With HSEsol, we obtain for BeAl3As3Se (Pmn21) a calculated band gap Eg of 2.33 eV. With PBEsol, we obtain for Y2Cu3Ga5 (P4mm) an enthalpy of formation of -0.49 eV/atom. With r2SCAN, we obtain for Zr2Se2S (Fddd) an enthalpy of formation of -1.67 eV/atom. With r2SCAN, we obtain for the (10-11) facet of Sc4As3Te (P6_3/mmc) a surface energy σ of 1.09 J/m^2.